Simulation summary

We ran r2SCAN+rVV10 on the etch step (*O)3SiF + CH3F(g) → (*O)2SiF2 + *OCH3 (CH3F breaking the Si-O back bond) on amorphous SiO2 surface bearing 4.1 OH per square nanometer (Si site with initial bond lengths Si-F 1.58 Å and Si-O 1.60, 1.61, 1.63 Å, breaking the 1.63 Å bond, 1.45 nm² cell) (remark: one patch of a glass that a learned potential made; one site of one small amorphous model; the reference surface relaxed to a lower form; the surface is metastable, as it has a lower form) and found that its position of the slab's highest filled level prior to reaction, with the vacuum level set to zero is -8.31 eV, its lowest unoccupied orbital energy of the initial slab on the absolute vacuum scale is -2.09 eV and its change in the slab's outward dipole per simulation cell on going from the unreacted surface to the saddle point is -0.13 e Å.

When a Cl atom (in CH3AlCl; bonded to Al) of reacted AlMe2Cl (split into CH3AlCl (on Si) and CH3 (on Si)) on bare Si(100) slab with p(2×2) dimer buckling (θ = 0.85 nm⁻²) is calculated with r2SCAN ΔSCF on r2SCAN+rVV10 geometries (remark: not checked against measurements; other products may be lower), the core-level Cl 2p3/2 binding-energy shift (relative to Cl bonded to Al in gaseous AlMe2Cl) is -1.99 eV, the initial-state part of the Cl 2p3/2 shift (relative to Cl bonded to Al in gaseous AlMe2Cl) is -0.22 eV and the final-state (screening) part of the Cl 2p3/2 shift (relative to Cl bonded to Al in gaseous AlMe2Cl) is -1.77 eV.

We ran rev-vdW-DF2//r2SCAN+rVV10 on the reaction Mo(C6H6)2 → Mo(C6H6)* + C6H6* on clean Co(0001) (in-plane cell area 0.84 nm²) (remark: r2SCAN+rVV10 missed its lab check on barriers; a higher saddle may lie on the way; crowded by its periodic images; the adsorbed molecule has a nearly broken bond; the saddle covers only part of the step) and found that its activation barrier from the adsorbed state is 1.05 eV.

When antipolar orthorhombic (Pbca) HfO2 with Ce on 6.25% of the cation sites, with the dopants filling adjacent cation planes in turn, normal to the polar phase's b axis (stress-free, Hf30Ce2O64 cell) is calculated with r2SCAN+rVV10, the effective CN of Ce is 6.8, the d_mean(Ce), bond length is 2.264 Å, the effective CN of Hf is 6.9, the d_mean(Hf), bond length is 2.137 Å, the effective CN of O is 3.4 and the d_mean(O), bond length is 2.140 Å.

We ran HSE06//r2SCAN+rVV10 on the reaction 1/2 O2(g) → O(surface) on initially clean diamond(100)-(2×1) with symmetric dimers after adsorption of 1.0 O atoms per nm² (1.01 nm² slab cell) (remark: r2SCAN+rVV10 missed its lab check on metals; r2SCAN+rVV10's magnetism here may be an artefact) and found that its average reaction energy from zero to this coverage is -2.29 eV.

When an In atom (neighbours O at 2.07, 2.11, 2.13, 2.15 and 2.23 Å; nearest metal Ga at 3.20 Å; 2.54 Å from the defect) at an O vacancy (charge +1; the missing O was bonded to 3 In and 1 Ga; nearest metals Ga at 1.8 Å, In at 2.3 Å, In at 2.5 Å, In at 2.7 Å and Ga at 3.3 Å) in low-density amorphous InGaZnO4 (5.53 g/cm³) is calculated with LAK on r2SCAN geometries (remark: a learned potential made the glass; this form is never the stable one in HSE06), the s-like net spin within the atom's PAW radius is 0.001 electrons, the atomic p spin population (PAW sphere) is 0.000 electrons and the local d spin magnetization in the PAW sphere is 0.001 electrons.

We ran r²SCAN on self-trapped holes (a peroxide at charge +2) in amorphous In2O3 (on atoms within a few Å of an O site at the top of the valence band, originally bonded to In at 2.06 Å, In at 2.12 Å, In at 2.35 Å, Fermi level at the conduction band minimum, against the perfect film) (remark: a learned potential made the glass; not checked against measurements, and a related check on crystals missed; a single hole may be bound too weakly; one site in one model) and found that its defect formation energy E^f[X^q] for q = +1 is 1.02 eV.

When the gas-phase reaction InH2(NiPr2) → InH + HNiPr2 is calculated with transition-state theory on ωB97M(2)//PBE0-D3(BJ) (remark: not checked against measurements), the log10 of the high-pressure-limit rate constant in s⁻¹ at 200 °C is -9.1, the log10 of the high-pressure-limit rate constant in s⁻¹ at 300 °C is -5.2 and the log10 of the high-pressure-limit rate constant in s⁻¹ at 400 °C is -2.4.

When AgZr2 (I4/mmm, tetragonal) is calculated with r²SCAN, the cell length a is 3.257 Å and the lattice parameter c is 12.044 Å. Experimentally, AgZr2 (I4/mmm) has a = 3.246, c = 12.004 Å (MoSi2 type).

We ran r2SCAN+rVV10 on tetragonal (P42/nmc) ZrO2 with Si on 6.25% of the cation sites (clamped to the polar phase's (111) plane at 0% biaxial strain, in its own lowest orientation, one quasi-random Zr30Si2O64 cell) and found that its crystal density is 5.883 g/cc and its effective frequency of the polar phonons is 210 cm^-1.

When one impact of a neutral 50 eV Ar atom on Si0.5Ge0.5(100)-2×1 passivated with one chlorine atom per dimer atom (incident along the normal, aimed at a point 0.1 Å from the middle of the widest gap between the top atoms, on a line that passes 1.85 Å from Ge 1.2 Å below the top and 0.23 Å from Ge 2.5 Å below the top, slab at 0 K, depths below the host's highest atom, negative above it) is calculated with r2SCAN molecular dynamics (remark: the slab is thin for this impact; one trajectory, not a mean), the depth coordinate of the projectile at time 0.8 fs is -4.56 Å, the depth coordinate of the projectile at time 5 fs is -3.91 Å, the depth coordinate of the projectile at time 9.2 fs is -3.26 Å, the depth coordinate of the projectile at time 13.4 fs is -2.61 Å, the depth coordinate of the projectile at time 17.6 fs is -1.96 Å and the depth coordinate of the projectile at time 21.9 fs is -1.31 Å.

When cluster of 4 Pt atoms on Mo(110) (best structure from the search, no reaction with the substrate) is calculated with GGA-PBEsol (remark: the same calculation in r2SCAN+rVV10 missed its lab check), the island binding energy per atom with respect to well-separated adatoms (> 0 if bound) is 0.18 eV, the E_(N−1) + E1 − EN (adsorbed clusters and isolated adatom) is 0.32 eV, the E/atom above the bulk metal is -0.66 eV and the energy to split into supported clusters of 2 and 2 atoms is 0.48 eV.

When gaseous W(O)Me (name: methyloxotungsten) is calculated with ωB97M-V//ωB97X-D3(BJ), the 2S+1 (ground state) is 4.

When Ga2InAu2 (P63/mmc, hexagonal) is calculated with TASK (remark: not checked against measurements), the ballistic conductance per unit area across the (0001) plane is 0.473 ×10¹⁵ S/m², the ballistic conductance per unit area across the (10-10) plane is 0.673 ×10¹⁵ S/m², the ballistic conductance per unit area across the (11-20) plane is 0.685 ×10¹⁵ S/m², the ballistic conductance per unit area across the (10-11) plane is 0.661 ×10¹⁵ S/m² and the direction-averaged specific Sharvin conductance is 0.605 ×10¹⁵ S/m².

We ran PBEsol (partly with r2SCAN force constants) + T-matrix and Boltzmann transport on Ga-site Fe in corundum-type Ga2O3 (neutral charge state, spin moment 5 μB, defect density 1×10²⁰ cm⁻³, orientationally averaged) (remark: the same calculation in r2SCAN missed its lab check; leaves out scattering by the defect's spin or reorientation) and found that its thermal conductivity (lattice part, 200 K) is 26.1 W/mK, its thermal conductivity (lattice part, 400 K) is 10.8 W/mK and its thermal conductivity (lattice part, 600 K) is 7.03 W/mK.

When polar orthorhombic (Pca21) HfO2 with Y on 3.12% of the cation sites, Sc on 3.12% of the cation sites and compensating vacancies on 1.56% of the O sites (stress-free, one quasi-random Hf30YScO63 cell) is calculated with r2SCAN+rVV10, the mean Born effective charge on Y atoms is 3.98 e, the mean Born effective charge on Hf atoms is 5.17 e, the mean Born effective charge on Sc atoms is 3.80 e and the mean Born effective charge on O atoms is -2.59 e.

When thermal ALD of WSi2 on Si-terminated tetragonal WSi2(112) from WO2Cl2, then SiH4 (doses: 10 Pa for 2 s then 100 Pa for 10 s, with 5 s purges) is calculated with a mean-field microkinetic model on rev-vdW-DF2 (worse than guessing on published processes) (remark: this model missed its lab check; some by-products' volatility is assumed; saturation is unsure, as dense layers rebuild the surface; no growth of WSi2, with solid SiO2 favoured; that may be false, as this functional puts deposition too far uphill), the net Si loading per cycle at T = 300 °C is 0.00 atoms/nm², the net W loading per cycle at T = 300 °C is 0.00 atoms/nm², the net Si loading per cycle at T = 400 °C is 0.00 atoms/nm² and the net W loading per cycle at T = 400 °C is 0.00 atoms/nm².

When interstitial H in amorphous In-Ga-Zn oxide (In:Ga:Zn = 1:3:2) (168-atom sample no. 4) is calculated with DD-PBE0 + transition-state theory with r2SCAN prefactors (remark: a learned potential made the glass; the activation energy is too high, to judge by measurements), the log₁₀ D_eff (cm² s⁻¹) at 100 °C, accounting for trapping in charge state -1, with the Fermi level at the conduction-band minimum is -24.4, the log₁₀ D_eff (cm² s⁻¹) at 200 °C, accounting for trapping in charge state -1, with the Fermi level at the conduction-band minimum is -19.5, the log₁₀ D_eff (cm² s⁻¹) at 300 °C, accounting for trapping in charge state -1, with the Fermi level at the conduction-band minimum is -16.3 and the log₁₀ D_eff (cm² s⁻¹) at 400 °C, accounting for trapping in charge state -1, with the Fermi level at the conduction-band minimum is -14.1.

We ran ωB97M-V//ωB97X-D3(BJ) on the gas-phase dissociative electron attachment e⁻ + MeNHNH2 → CH3NHNH + H⁻ (parent molecule: methylhydrazine) (remark: not checked against measurements) and found that its 0 K thermochemical limit for the reaction is 2.62 eV.

We ran r²SCAN on a free-standing 1.17 nm thick (001) film of MoSi2 (I4/mmm) (9 atomic layers, both faces Si-terminated and cut 1.29 Å above the next Mo layer, with 9.7 O atoms/nm² adsorbed in an ordered layer on the top face) (remark: this method missed its lab check on elements' work functions; partly reconstructed from the ideal cut) and found that its average work function of the top and bottom surfaces is 4.79 eV.

We ran PBEsol ΔSCF on r2SCAN geometries on a complex of a Sn vacancy and an O vacancy in alpha-SnO (charge 0, atom: Sn with 4 O at 2.13 to 2.47 Å, 4.3 Å from the defect) (remark: such values missed their lab check, which had only other elements) and found that its Sn 3d BE shift vs. pristine crystal is 0.11 eV.

When Hf-site Co in monoclinic HfO2 (P21/c, monoclinic) (charge -1, spin 2, about C1 symmetry, nucleus: O with 3 Hf at 2.12 to 2.21 Å and 1 Co at 2.26 Å, 2.26 Å from the atom with the most spin) is calculated with PBEsol on HSE06 geometries, the a_iso(¹⁷O) is -9.15 MHz, the ¹⁷O anisotropic HFCC A_aniso (A∥ = A_iso + 2A_aniso) is -3.23 MHz, the ¹⁷O NQCC is -1.27 MHz and the N↑ − N↓ in the atom's Voronoi cell is 0.075 electrons.

We ran PBE0-D3(BJ) on r2SCAN+rVV10 geometries on the reaction Si-C + NH3 → Si-NH2 + H-C of one molecule with one Si-C bond in hydrogenated amorphous silicon carbide (SiC:H) with 42% H (modelled as Si40C44H60) (mean over 3 typical bonds) (remark: the same calculation in r2SCAN+rVV10 missed its lab check on reaction energies; the glass is a bond-switching model) and found that its reaction energy ΔE referenced to the isolated molecule and the bare glass, negative if favorable is 1.80 eV.

When RuBr4⁺ formation from gas-phase RuOBr4 (e⁻ + RuOBr4 → RuBr4⁺ + O + 2e⁻) is calculated with B2GP-PLYP-D3(BJ)//ωB97X-D3(BJ) (remark: not checked against measurements), the 0 K thermochemical limit for the reaction is 12.56 eV.

When an O atom (bonded to 2 Ga and 1 Zn at 1.79 to 1.95 Å) in amorphous phase of In-Ga-Zn-O with 3:2:1 cation stoichiometry (non-defective cell, melt-quench realization 1) is calculated with r²SCAN (remark: such values missed their lab check; a learned potential made the glass), the NQCC C_Q for ¹⁷O is 4.02 MHz and the quadrupolar asymmetry parameter ηQ is 0.84.

We ran r2SCAN on HSE06 geometries on a complex of a Ga vacancy and N-site O in GaN (charge 0, spin 1, about Cs symmetry, nucleus: Ga with 4 N at 1.92 to 1.95 Å, 1.92 Å from the atom with the most spin, mean of 2 alike, the higher in isotropic coupling's size of 2 such) (remark: the ground state is unsure; the isotropic part lacks core polarization; in a test radical the isotropic part was over 25% off the all-electron value) and found that its isotropic hf interaction constant a of ⁶⁹Ga is -51.4 MHz and its ⁶⁹Ga anisotropic hyperfine parameter b (A∥ = a + 2b) is 0.53 MHz.

We ran scalar-relativistic r2SCAN on a two-atom system of uncharged C and Sc in free space (best candidate found for the electronic ground state) and found that its E(HOMO) at a distance of 0.8 Å is -2.70 eV, its E(HOMO) at a distance of 0.9 Å is -2.32 eV, its E(HOMO) at a distance of 1 Å is -2.59 eV, its E(HOMO) at a distance of 1.1 Å is -3.05 eV, its E(HOMO) at a distance of 1.2 Å is -3.35 eV and its E(HOMO) at a distance of 1.3 Å is -3.49 eV.

We ran harmonic transition-state theory on r2SCAN+rVV10//rev-vdW-DF2 on *CH3CH → *CH3C + *H on the Al/Rh-terminated RhAl(110) facet (remark: the same calculation in rev-vdW-DF2 missed its lab check on barriers) and found that its log10(kf/s⁻¹) at 200 °C is 7.9, its log10(kf/s⁻¹) at 300 °C is 8.9, its log10(kf/s⁻¹) at 400 °C is 9.5 and its log10(k_rev/s⁻¹) at 300 °C, per site at unit coverages is 4.8.

We ran RPBE//rev-vdW-DF2 on the Ti(HI)NI* fragmentation step giving TiNI* + HI* on a TiN(100) slab with an N/Ti mixed termination (remark: this method puts whole depositions too far uphill) and found that its reaction energy with each species adsorbed separately is 0.36 eV.

We ran r2SCAN+rVV10 on an unsupported w-ZnO(11-20) film (P6_3mc, 10 cation layers) (1 O replaced by NH on each surface per 29 Å² cell) (remark: the same calculation in HSE06 missed its lab check; sensitive to the arrangement of H; the k-mesh can miss a band edge) and found that its ionisation energy I from bulk Ev (mean of top and bottom faces) is 5.41 eV.

We ran ωB97M-V//ωB97X-D3(BJ) on gaseous SiHEt2 (name: diethylhydridosilicon) and found that its Si 3p character of the vertically ionized orbital is 72 %, its Si 3s character of the vertically ionized orbital is 9 %, its C 2p character of the vertically ionized orbital is 8 %, its H 1s character of the vertically ionized orbital is 7 % and its rms radius of the orbital vacated by ionization without geometry relaxation is 1.7 Å.

When the band of the bend of NH bonded to two Si (mixed with the wag of NH2 bonded to Si; torsion of NH2 bonded to Si; the 3rd highest in wavenumber of 3 such; one mode per cell) at the reacting site after the step Mo(CO)6 → Mo(CO)5* + CO on (0001) surface of β-Si3N4 bearing 6.0 NH2 and 6.0 NH per square nanometer (1.5 nm² per periodic cell) is calculated with rev-vdW-DF2 (remark: not checked against measurements; the product may have lower forms), the out-of-plane IR intensity per cell is 4.1 km/mol.